First-principles data

crystal; symmetry; functional; empirically estimated Vickers hardness [GPa]; polycrystalline longitudinal sound velocity [km/s]; polycrystalline shear wave velocity [km/s]; θ_D^el [K]; experimental value
orthorhombic Ga3AlP3N; Pmm2; DFT-PBEsol; 8.879; 6.605; 3.788; 483.7; -
monoclinic Al2B4AsP3Sb2; Cm; DFT-PBEsol; 11.06; 6.977; 4.199; 538.3; -
cubic GaB3N4; P-43m; DFT (r2SCAN); 37.17; 11.90; 7.337; 1249; -
cubic ordered In0.25Ga0.75Sb; P-43m; PET-OMat-S+D3(BJ) (machine-learned potential); 3.755; 3.794; 2.115; 224.9; -
monoclinic AlB2AsPSb; Cm; HISS; 12.78; 7.103; 4.359; 555.3; -
InGa2BP3Sb; Amm2; DFT-PBEsol; 7.289; 5.485; 3.174; 381.5; -
monoclinic Al4Si4AsP3; Cm; DFT-PBEsol; 7.312; 7.607; 4.330; 521.1; -
tetragonal ordered Ga0.5Al0.5Sb; I-42d; DFT-PBEsol; 4.534; 4.369; 2.481; 267.4; Ga0.5Al0.5Sb (alloy, F-43m): Knoop hardness 335 kgf/mm² (polycrystal)